r2SCAN+rVV10 gives Ba5Ta4O15(0001) (P-3m1) on top of BaMg2Bi2(0001) (P-3m1) a work of separation of 0.67 J/m², a shortest distance across of 2.09 Å and an interface dipole of -2.48 eV.
r2SCAN+rVV10 gives AlInAs2(001) (P-4m2) [zincblende (100)] on top of AuBr(001) (P42/ncm) a work of separation of 0.31 J/m², a shortest distance across of 3.27 Å and an interface dipole of 0.56 eV.
r2SCAN+rVV10 predicts that C2/c BiO2(100) on R-3m SrCN2(01-12) has a work of separation of 0.53 J/m², a shortest distance across of 2.52 Å and an interface dipole of -0.48 eV.
r2SCAN+rVV10 predicts that GeTe(110) (Fm-3m) on top of Ba3W2O9(01-12) (R-3c) has a work of separation of 0.44 J/m², a shortest distance across of 2.04 Å and an interface dipole of 1.05 eV.
r2SCAN+rVV10 gives Cc Cu2SiSe3(010) on F-43m ScNiBi(110) a work of separation of 1.35 J/m², a shortest distance across of 2.17 Å and an interface dipole of 0.92 eV.
r2SCAN+rVV10 gives SnSe2(0001) (P-3m1) on top of Ba3As2O8(0001) (R-3m) a work of separation of 0.26 J/m², a shortest distance across of 3.46 Å and an interface dipole of 0.59 eV.
r2SCAN+rVV10 predicts that MoC(11-20) (P-6m2) on top of Nb2O5(100) (C2/c) (remark: this method failed a lab check: work of separation) has a work of separation of 2.11 J/m².
r2SCAN+rVV10 predicts that Hf2N2S(0001) (P-3m1) on top of ZrO2(101) (P42/nmc) has a work of separation of 3.11 J/m², a shortest distance across of 2.03 Å and an interface dipole of -0.04 eV.